Calculated properties

CdLaAsO [P4/nmm] by r²SCAN -> theoretical EP at the smallest direct gap 4.59 eV, theoretical optical absorption edge minus bandgap 0.07 eV
SnO [P21/c] by r²SCAN -> theoretical EP at the smallest direct gap 0.66 eV, theoretical optical absorption edge minus bandgap 0.16 eV
strontium orthoborate [R-3c] by r2SCAN+rVV10 -> theoretical EP at the smallest direct gap 0.00 eV
LiK4CsSb2 [P63/mmc], gap: G0W0, wavelength: 589, thickness: 50 by r2SCAN+rVV10 -> theoretical EP at the smallest direct gap 0.00 eV
NbS2ICl [P-1], gap: HSE06, wavelength: 1550, thickness: 500 by r²SCAN -> theoretical EP at the smallest direct gap 0.00 eV
AuNa2Sb [Cmcm] by r2SCAN+rVV10 -> theoretical EP at the smallest direct gap 0.82 eV
SeBr2Cl2 [I-42m] by r2SCAN+rVV10 -> theoretical EP at the smallest direct gap 0.01 eV
WB2O6 [Cm], gap: HSE06, wavelength: 589, thickness: 500 by r²SCAN -> theoretical EP at the smallest direct gap 0.07 eV
CsZn2AsH2 [P-3m1] by r2SCAN+rVV10 -> theoretical EP at the smallest direct gap 10.24 eV, theoretical optical absorption edge minus bandgap 0.25 eV
carborundum [P63/mmc] by r2SCAN+rVV10 -> theoretical EP at the smallest direct gap 2.50 eV
Cs2CuSbCl6 [Fm-3m] by r2SCAN+rVV10 -> theoretical EP at the smallest direct gap 1.03 eV
beta-germanium(II) telluride by r²SCAN -> theoretical EP at the smallest direct gap 13.01 eV
SbSiSe3 [R-3] by r2SCAN+rVV10 -> theoretical EP at the smallest direct gap 0.82 eV, theoretical optical absorption edge minus bandgap 0.47 eV
orthorhombic arsenic anhydride by r2SCAN+rVV10 -> theoretical EP at the smallest direct gap 0.00 eV
GeCN2 [P2/c] by r²SCAN -> theoretical EP at the smallest direct gap 0.00 eV
Au2CuCs3As2 [C2/m], gap: HSE06, wavelength: 589, thickness: 500 by r²SCAN -> theoretical EP at the smallest direct gap 0.99 eV
germanium(II) sulfide [C2/m] by r2SCAN+rVV10 -> theoretical EP at the smallest direct gap 0.23 eV
YLiSe2 [R3m] by r2SCAN+rVV10 -> theoretical EP at the smallest direct gap 0.00 eV
CsSbO2 [C2/c] by r²SCAN -> theoretical EP at the smallest direct gap 0.32 eV
Na2Rb6Sb2S9 [P-3m1] by r²SCAN -> theoretical EP at the smallest direct gap 0.08 eV
CaBaSi [P4/nmm] by r²SCAN -> theoretical EP at the smallest direct gap 1.63 eV, theoretical optical absorption edge minus bandgap 0.04 eV
BaLi2S2 [I4/mmm] by r2SCAN+rVV10 -> theoretical EP at the smallest direct gap 0.00 eV
GaTeCl [Pnnm] by r2SCAN+rVV10 -> theoretical EP at the smallest direct gap 6.39 eV
MoSr2Li2N4 [P-1], gap: HSE06, wavelength: 589, thickness: 500 by GGA-PBEsol -> theoretical EP at the smallest direct gap 0.07 eV